* 3C-SiC, B_C–N_C pair, 3C polytype, charge +1, spin 1/2, about Cs symmetry, nucleus: C with 4 Si at 1.87 to 1.89 Å, 3.1 Å from the atom with the most spin, mean of 2 alike: HSE06 ¹³C isotropic hyperfine parameter a_iso 2.45 MHz, ¹³C anisotropic hyperfine parameter b (A∥ = a + 2b) 2.41 MHz, local spin population from Voronoi analysis 0.021 electrons, PAW-sphere s spin population of the atom 0.001 electrons, N_p↑ − N_p↓ in the atom's PAW sphere 0.013 electrons
* C (Fd-3m), Hf on C's site, charge +1, spin 1/2, about Cs symmetry, nucleus: C with 3 C at 1.46 to 1.53 Å and 1 Hf at 1.89 Å, with the most spin, mean of 2 alike: PBEsol on HSE06 geometries ¹³C isotropic hyperfine parameter a_iso 15.9 MHz, ¹³C anisotropic hyperfine parameter b (A∥ = a + 2b) 24.4 MHz, local spin population from Voronoi analysis 0.193 electrons